crystal & space group & case & method & remark & solute-vacancy binding energy (positive if they attract) [eV] \\
\hline
Ti$_2$AlC & P6$_3$/mmc & Sn diffusing by the vacancy mechanism, on the Al sublattice, in a pair with one Al vacancy & r²SCAN & not checked against measurements & 0.17 \\
RhAl & Pm-3m & Os migration by the vacancy mechanism, starting from Os on Al's site and a vacancy of Al, whose lowest pair has Os moved to Rh's site & RPBE on r2SCAN geometries & not checked against measurements; the host rearranges differently round the pair and the lone vacancy & 0.58 \\
palladium silicide (Pd$_2$Si) & P-62m & Be diffusing by the vacancy mechanism, on the Pd sublattice, in a pair with one Pd vacancy & PBEsol on r2SCAN geometries & not checked against measurements & 0.09 \\
Ti$_2$CN & I4$_1$/amd & Ga diffusing by the vacancy mechanism, alloy with ordered site occupancy, diffusing atom at a Ti lattice site, forming a pair with a missing Ti atom & PBEsol on r2SCAN geometries & not checked against measurements & 0.06 \\
ZrB2 & P6/mmm & Sc migration by the vacancy mechanism, on Zr's site, paired with a vacancy of Zr & RPBE on r2SCAN geometries & not checked against measurements; may not be converged with the cell's size & -0.17 \\
dimolybdenum carbide (Mo$_2$C) & Pbcn & vanadium diffusing by the vacancy mechanism, Mo-site substitution plus Mo vacancy, a < c < b cell convention & RPBE on r2SCAN geometries & not checked against measurements; a structure wasn't relaxed in its final electronic state & -0.01 \\
niobium diboride (NbB$_2$) & P6/mmm & Be diffusing by the vacancy mechanism, on the Nb sublattice, in a pair with one Nb vacancy & r²SCAN & not checked against measurements; the ideal crystal is unstable in this method & 0.51 \\
TaSi2 & P6222 & In migration by the vacancy mechanism, on Si's site, paired with a vacancy of Si & RPBE on r2SCAN geometries & not checked against measurements & 0.25 \\
gold (Au) & Fm-3m & Ti diffusing by the vacancy mechanism, on the Au sublattice, in a pair with one Au vacancy & RPBE on r2SCAN geometries & not checked against measurements; a moment differs between the k-meshes & 0.04 \\
Ta$_2$AlC & P6$_3$/mmc & Ir diffusing by the vacancy mechanism, on the Al sublattice, in a pair with one Al vacancy & PBEsol on r2SCAN geometries & not checked against measurements & -0.03 \\
hafnium carbide (HfC) & Fm-3m & Sc diffusing by the vacancy mechanism, on the Hf sublattice, in a pair with one Hf vacancy & optB86b-vdW on r2SCAN geometries & not checked against measurements & 0.57 \\
zirconium carbide (ZrC) & Fm-3m & Ni diffusing by the vacancy mechanism, on the Zr sublattice, in a pair with one Zr vacancy & r²SCAN & not checked against measurements & 2.71 \\
OsAl & Pm-3m & Mo diffusing by the vacancy mechanism, on the Al sublattice, in a pair with one Al vacancy & PBEsol on r2SCAN geometries & not checked against measurements; in the lowest pair an atom of Os has filled the Al vacancy and left its own site empty & 0.12 \\
ditungsten carbide (W$_2$C) & P-31m & Sb diffusing by the vacancy mechanism, on the W sublattice, in a pair with one W vacancy & RPBE on r2SCAN geometries & not checked against measurements; the host rearranges differently round the pair and the lone vacancy & 1.76 \\
RhSi & Pnma & In migration by the vacancy mechanism, on Si's site, paired with a vacancy of Si, axes b < a < c & RPBE on r2SCAN geometries & not checked against measurements & 0.39 \\
Nb$_4$N$_3$ & I4/mmm & Fe diffusing by the vacancy mechanism, on the Nb sublattice, in a pair with one Nb vacancy & RPBE on r2SCAN geometries & not checked against measurements & 0.05 \\
dinickel silicide (Ni$_2$Si) & Pnma & Mo diffusing by the vacancy mechanism, substitutional on the Ni site, paired with a Ni vacancy, b < a < c setting & r²SCAN & not checked against measurements & 0.17 \\
titanium carbide (TiC) & Fm-3m & Hf diffusing by the vacancy mechanism, on the Ti sublattice, in a pair with one Ti vacancy & RPBE on r2SCAN geometries & not checked against measurements & 0.10 \\
ScAl & Pm-3m & Au diffusing by the vacancy mechanism, on the Sc sublattice, in a pair with one Sc vacancy & RPBE on r2SCAN geometries & not checked against measurements & 0.13 \\
TiSi & Pnma & Al migration by the vacancy mechanism, on Si's site, paired with a vacancy of Si, axes b < c < a & PBEsol on r2SCAN geometries & not checked against measurements & -0.02 \\
Ta2C & P-3m1 & Be migration by the vacancy mechanism, on Ta's site, paired with a vacancy of Ta & r²SCAN & not checked against measurements & 0.97 \\
TiAl3 & I4/mmm & Be migration by the vacancy mechanism, on Al's site, paired with a vacancy of Al & RPBE on r2SCAN geometries & not checked against measurements; the host rearranges differently round the pair and the lone vacancy; in the lowest pair an atom of Ti has filled the Al vacancy and left its own site empty & 0.07 \\
Ru$_2$Al$_3$ & I4/mmm & Ge diffusing by the vacancy mechanism, begun from Ge on an Ru site and an Ru vacancy, lowest pair configuration with Ge relocated to an Al site & PBEsol on r2SCAN geometries & not checked against measurements; the host rearranges differently round the pair and the lone vacancy & 0.70 \\
diniobium nitride (Nb$_2$N) & P-31m & Sc diffusing by the vacancy mechanism, on the Nb sublattice, in a pair with one Nb vacancy & optB86b-vdW on r2SCAN geometries & not checked against measurements & -0.03 \\